[DFT (LDA)] ReFe2Si3 (Cmmm): minimum optical phonon frequency ω_min at the Γ point (imaginary modes negative) = 99.07 cm^-1
[DFT-PBEsol] BaAl₄O₇ (C2/c), +2.4% uniaxial strain parallel to [001]: strain energy E_s = 3.723 meV atom⁻¹, longitudinal stress in uniaxial tension (+) or compression (−) = 3.773 GPa
[SG4] C₇H₃F₂P (P2₁/m): theoretical E_g = 2.55 eV
[DFT-PBEsol] CoIn₆ (P4/mmm), -2% uniaxial strain parallel to [100]: volume per atom = 22.5 Å³ per atom
[OFR2] In₅AlN₄As₂ (P3m1): DOS within ~0.4 eV of E_F = 0.147 states/eV per atom
[TM] NaLiNb₂S₄ (P3̄m1): theoretical lowest direct bandgap = 1.575 eV
[MACE-MPA-0 (machine-learned potential)] Sr3Ga3Ge2TaO14 (P321), +1% biaxial strain in the (0001) plane: volume per atom = 14.3 Å³ per atom
[hybrid DFT (HSE06)] Eu₂MnH₆ (P3̄m1): total magnetic moment per atom = 1.67 μB per atom
[HISS] AgHF₂ (P6₃/mmc), under biaxial strain of +0.8% in the (0001) plane: theoretical E_g = 4.66 eV
[DFT (r2SCAN)] TiPdAu6 (C2/m), +2% uniaxial strain along [100], other dimensions held (remark: doubtful): strain energy E_s = 4.141 meV atom⁻¹
[SevenNet-0 (machine-learned potential)] La2Dy2Ge2O (I4/mmm): minimum optical phonon frequency ω_min at the Γ point (imaginary modes negative) = -45.30 cm^-1
[DFT (LDA)] CdHg4Te5 (I-4): minimum optical phonon frequency ω_min at the Γ point (imaginary modes negative) = 32.62 cm^-1